Computed values

* Sc2Rh5InSi2 (P4/mbm): r²SCAN shortest Rh–Si bond length 2.36 Å, shortest Sc–Si bond length 2.71 Å, shortest Rh–In bond length 2.76 Å
* Sc6AsP3S2 (C2/m): r²SCAN shortest Sc–P bond length 2.61 Å, shortest Sc–S bond length 2.67 Å, shortest Sc–As bond length 2.69 Å
* MgB12 (Fm-3m): r²SCAN closest B–B contact distance 1.71 Å, shortest Mg–B bond length 2.76 Å
* ordered Ag2Te0.5Se0.5 (C2/c): r²SCAN shortest Ag–Se bond length 2.71 Å, shortest Ag–Te bond length 2.86 Å
* ZrCo5 (P6/mmm): r²SCAN closest Co–Co contact distance 2.38 Å, shortest Zr–Co bond length 2.75 Å
* Ba(SeH)I (C2/m): r2SCAN+rVV10 shortest H–Se bond length 1.46 Å, shortest Ba–Se bond length 3.22 Å, shortest H–I bond length 3.45 Å
* Zn6Ga2Al (C2/m): r²SCAN closest Zn–Zn contact distance 2.50 Å, shortest Zn–Al bond length 2.62 Å, shortest Zn–Ga bond length 2.69 Å
* ReBrCl3 (C2/m): r2SCAN+rVV10 shortest Re–Cl bond length 2.30 Å, shortest Re–Br bond length 2.60 Å
* RbPbMn2Br8 (P-3): r2SCAN+U+rVV10 shortest Mn–Br bond length 2.44 Å, shortest Pb–Br bond length 2.89 Å, shortest Rb–Br bond length 3.86 Å
* C40 NbSi2 (P6422): r²SCAN closest Si–Si contact distance 2.56 Å, shortest Nb–Si bond length 2.61 Å
* Li2FeV(PO4)2 (P21/m): r2SCAN+U shortest P–O bond length 1.52 Å, shortest Fe–O bond length 2.07 Å, shortest Li–O bond length 2.08 Å, shortest V–O bond length 2.12 Å
* Ba2Zn17 (R-3m): r²SCAN closest Zn–Zn contact distance 2.59 Å, shortest Ba–Zn bond length 3.30 Å
* YZr2P3 (Immm): r²SCAN shortest Zr–P bond length 2.67 Å, shortest Y–P bond length 2.70 Å
* Mg2Co3O8 (P-1): r2SCAN+U shortest Co–O bond length 1.77 Å, shortest Mg–O bond length 2.05 Å
* LiVPO4 (Cmcm): r2SCAN+U shortest P–O bond length 1.52 Å, shortest Li–O bond length 1.92 Å, shortest V–O bond length 2.12 Å
* CsCaICl2 (P4/mmm): r2SCAN+rVV10 shortest Ca–Cl bond length 2.70 Å, shortest Ca–I bond length 3.07 Å, shortest Cs–I bond length 3.82 Å